Simulation summary

amorphous SiO2 surface bearing 4.1 OH groups per nm², reaction O-H* + O-PCl2* → (O)2PCl* + HCl (later ligand exchange; following O-H* + PCl3 → O-PCl2* + HCl; the grafted P is bonded to one O of the surface), 1.45 nm² surface cell | r²SCAN+rVV10 (remark: one patch of a glass that a learned potential made) | ZPVE correction to the activation barrier: -0.03 eV | zero-point vibrational energy (ZPVE) correction to the reaction energy for forming the separated products: -0.12 eV